We ran DD-PBE0 on HSE06 geometries on Si on C's site next to a vacancy of C in C [Fd-3m] (charge 0, spin 1, about D3d symmetry, nucleus: C with 4 C at 1.54 to 1.56 Å, 2.49 Å from the atom with the most spin, mean of 6 alike) and found that its isotropic ¹³C hyperfine coupling constant is 3.48 MHz, its b(¹³C) (where A∥ = a + 2b) is 1.09 MHz and its net unpaired spin inside the atomic Voronoi polyhedron is 0.015 electrons.

We ran DFT-HSE06 on a scandium substitutional on silicon neighboring a carbon antisite on the silicon site (ScSi–CSi) in 4H-SiC (4H polytype, charge 0, spin 1/2, on the hexagonal site of Si and the quasi-cubic site of Si, about Cs symmetry, nucleus: C with 4 Si at 1.88 Å, 2.9 Å from the atom with the most spin, mean of 2 alike) and found that its isotropic ¹³C hyperfine coupling constant is 18.6 MHz, its b(¹³C) (where A∥ = a + 2b) is 4.98 MHz, its net unpaired spin inside the atomic Voronoi polyhedron is 0.045 electrons, its spin-up minus spin-down s occupation in the atom's PAW sphere is 0.003 electrons and its PAW-sphere p spin population of the atom is 0.026 electrons.